Simulation summary

When a Sc-for-Ta substitution (site 1 of 2) in TiTa2NbC4 (space group P4mm, tetragonal) (sublattice concentration 1/8) is calculated with r2SCAN+SOC (remark: doubtful: it includes the strain energy of another functional's geometry), the substitution energy is -0.7 eV.
We ran MACE-MPA-0 (machine-learned potential) on a Rh-for-Co substitution in Mn2CoGe (space group F-43m, cubic) (sublattice concentration 1/8) and found that its substitution energy is -0.1 eV.
We ran HSE06+D3(BJ) on a Pb-for-Sb substitution in In3SbTe6 (space group P21/m, monoclinic) (sublattice concentration 1/4) and found that its substitution energy is -0.5 eV.
When a Hf-for-Th substitution in Th2Fe17H3 (space group R-3m, rhombohedral) (sublattice concentration 1/4) is calculated with DFT (PBEsol), the substitution energy is 0.1 eV.